Simulation summary

β-ZrF4(100), reaction Zr* + 4 F* + 4 iPrOH(g) → Zr vacancy + Zr(OiPr)4(g) + 4 HF(g) at a top Zr atom (originally bonded to 6 F), 1.54 nm² cell; rev-vdW-DF2//r²SCAN+rVV10 (remark: r2SCAN+rVV10 missed its lab check on which materials etch); overall energy of reaction per atom etched: 4.28 eV
α-AlF3(01-12) at its sixfold site, reaction Al* + 3 F* + 2 CF3COOH(g) → Al vacancy + AlF(CF3COO)2(g) + 2 HF(g) at a top Al atom (originally bonded to 6 F), 1.92 nm² cell; r²SCAN+rVV10 (remark: this method missed its lab check on which materials etch); overall energy of reaction per atom etched: 5.67 eV
(110) facet of CuCl, reaction Cu* + Cl* + THF(g) → Cu vacancy + CuCl(THF)(g) at a top Cu atom (originally bonded to 3 Cl), surface area of 1.60 nm² per cell; r²SCAN+rVV10 (remark: not checked against measurements; the whole slab distorted, so it may not be the real surface); overall energy of reaction per atom etched: 1.38 eV
FeF3 bulk phase in R-3c, etch reaction FeF3(s) + HBr(g) → FeF2Br(g) + HF(g); ωB97M-V//r²SCAN+rVV10 (remark: only r2SCAN+rVV10 has a lab check's verdict); overall energy of reaction per atom etched: 2.59 eV
GaF3(01-12) at its fivefold site, reaction Ga* + 3 F* + 2 Zn(C2H5)2(g) → Ga vacancy + GaF(C2H5)2(g) + 2 ZnF(C2H5)(g) at a top Ga atom (originally bonded to 5 F), 2.01 nm² cell; ωB97M-V//r²SCAN+rVV10 (remark: r2SCAN+rVV10 missed its lab check on which materials etch); overall energy of reaction per atom etched: 3.65 eV
(111) facet of CaF2, reaction Ca* + 2 F* + 2 SiI4(g) → Ca vacancy + CaI2(g) + 2 SiFI3(g) at a top Ca atom (originally bonded to 7 F), surface area of 1.52 nm² per cell; r²SCAN+rVV10 (remark: this method missed its lab check on which materials etch); overall energy of reaction per atom etched: 4.81 eV
bare CoO(100), reaction Co* + 2 HCl(g) + 2 NH3(g) → Co vacancy holding 2 H + CoCl2(NH3)2(g) at a top Co atom (originally bonded to 5 O), 1.42 nm² cell; HSE06-D3(BJ)//r²SCAN+rVV10 (remark: not checked against measurements; a structure isn't fully relaxed; another spin state is close in energy); overall energy of reaction per atom etched: -2.03 eV
BaF2(111), reaction Ba* + 2 F* + TMEDA(g) → Ba vacancy + BaF2(TMEDA)(g) (TMEDA = tetramethylethylenediamine) at a top Ba atom (originally bonded to 7 F), 1.48 nm² cell; RPBE//r²SCAN+rVV10 (remark: not checked against measurements); overall energy of reaction per atom etched: 3.65 eV
NiCl2(10-14), reaction Ni* + 2 Cl* + 2 Hacnac(g) → Ni vacancy + Ni(acnac)2(g) + 2 HCl(g) (acnac = 4-iminopent-2-en-2-olate) at a top Ni atom (originally bonded to 5 Cl), 1.44 nm² cell; rev-vdW-DF2//r²SCAN+rVV10 (remark: r2SCAN+rVV10 missed its lab check on which materials etch); overall energy of reaction per atom etched: 1.49 eV
SrF2(111), reaction Sr* + 2 F* + 2 Zn(C2H5)2(g) → Sr vacancy + Sr(C2H5)2(g) + 2 ZnF(C2H5)(g) at a top Sr atom (originally bonded to 7 F), 1.29 nm² cell; rev-vdW-DF2//r²SCAN+rVV10 (remark: r2SCAN+rVV10 missed its lab check on which materials etch); overall energy of reaction per atom etched: 9.36 eV
MgCl2 bulk phase in R-3m, etch reaction MgCl2(s) + CNCH3(g) → MgCl2(CNCH3)(g); ωB97M-V//r²SCAN+rVV10 (remark: only r2SCAN+rVV10 has a lab check's verdict); overall energy of reaction per atom etched: 1.68 eV
(101) facet of ZnF2, reaction Zn* + 2 F* + Hacac(g) → Zn vacancy + ZnF(acac)(g) + HF(g) at a top Zn atom (originally bonded to 5 F), surface area of 1.32 nm² per cell; rev-vdW-DF2//r²SCAN+rVV10 (remark: r2SCAN+rVV10 missed its lab check on which materials etch); overall energy of reaction per atom etched: 2.61 eV